Computed values

Calculations on Ni-substituted polar orthorhombic HfO₂ with Ni on 3.12% of cation sites and 1.56% of the O sites vacant to compensate it (stress-free, one quasi-random Hf31NiO63 cell, uniform polarization reversal through the tetragonal structure) with DFT (LDA) (remark: the same calculation in r2SCAN+rVV10 missed its lab check; the tetragonal structure is distorted; real films switch at far lower fields) yield an intrinsic coercive field from max. dE/dP along the path, forward switching of 25.6 MV/cm and an E_c (intrinsic, max. path slope, backward) of 13.2 MV/cm.

With DFT-PBEsol, we obtain for Ti-substituted Pca2₁ ZrO₂, 3.12% of cation sites (stress-free, one quasi-random Zr31TiO64 cell, uniform polarization reversal with the polar and spacer layers swapping roles) (remark: the same calculation in r2SCAN+rVV10 missed its lab check; another path to the same state is lower; real films switch at far lower fields) an intrinsic coercive field from max. dE/dP along the path, forward switching of 15.1 MV/cm and an E_c (intrinsic, max. path slope, backward) of 15.2 MV/cm.

Calculations on wurtzite AlN with Ca on 8.33% of the cation sites and Si on 8.33% of the cation sites ((0001) film at -1% biaxial strain, one quasi-random Al40Ca4Si4N48 cell, uniform polarization reversal through the layered hexagonal structure) with DFT-PBEsol (remark: the same calculation in r2SCAN+rVV10 missed its lab check; real films switch at far lower fields) yield an intrinsic coercive field from max. dE/dP along the path, forward switching of 41.7 MV/cm and an E_c (intrinsic, max. path slope, backward) of 42.4 MV/cm.

With DFT (LDA), we obtain for Si-substituted Pca2₁ HfO₂, 6.25% of cation sites ((111) film at -1% biaxial strain, one quasi-random Hf30Si2O64 cell, uniform polarization reversal through the tetragonal structure) (remark: the same calculation in r2SCAN+rVV10 missed its lab check; the tetragonal structure is distorted; real films switch at far lower fields) an intrinsic coercive field from max. dE/dP along the path, forward switching of 12.5 MV/cm and an E_c (intrinsic, max. path slope, backward) of 12.1 MV/cm.

With DFT-r2SCAN, we obtain for wurtzite AlN alloyed with Li and Ti at 4.17% and 8.33% of the cation sites, respectively (stress-free, one quasi-random Al42Ti4Li2N48 cell, uniform polarization reversal through the layered hexagonal structure) (remark: the same calculation in r2SCAN+rVV10 missed its lab check; real films switch at far lower fields) an intrinsic coercive field from max. dE/dP along the path, forward switching of 23.4 MV/cm and an E_c (intrinsic, max. path slope, backward) of 23.4 MV/cm.

Calculations on Y-substituted polar orthorhombic Hf₀.₅Zr₀.₅O₂ with Y on 6.25% of cation sites and 1.56% of the O sites vacant to compensate it ((001) film at 0% biaxial strain, one quasi-random Hf15Zr15Y2O63 cell, uniform polarization reversal with the polar and spacer layers swapping roles) with DFT-PBEsol (remark: the same calculation in r2SCAN+rVV10 missed its lab check; real films switch at far lower fields) yield an intrinsic coercive field from max. dE/dP along the path, forward switching of 10.4 MV/cm and an E_c (intrinsic, max. path slope, backward) of 7.4 MV/cm.

Calculations on wurtzite AlN with Ca on 4.17% of the cation sites and Ta on 2.08% of the cation sites (stress-free, one quasi-random Al45Ca2TaN48 cell, uniform polarization reversal through the layered hexagonal structure) with r2SCAN+rVV10 (remark: this method missed its lab check; real films switch at far lower fields) yield an intrinsic coercive field from max. dE/dP along the path, forward switching of 28.0 MV/cm and an E_c (intrinsic, max. path slope, backward) of 28.0 MV/cm.

Calculations on polar orthorhombic (space group No. 29) Hf₀.₅Zr₀.₅O₂ co-substituted with La (6.25% of cation sites) and Si (3.12% of cation sites) plus compensating O-site vacancies (1.56% of O sites) (stress-free, one quasi-random Zr15Hf14La2SiO63 cell, uniform polarization reversal with oxygen crossing the cation planes, through Pbcm) with DFT-PBEsol (remark: the same calculation in r2SCAN+rVV10 missed its lab check; includes an atom's hop to another site; real films switch at far lower fields) yield an intrinsic coercive field from max. dE/dP along the path, forward switching of 13.2 MV/cm and an E_c (intrinsic, max. path slope, backward) of 31.7 MV/cm.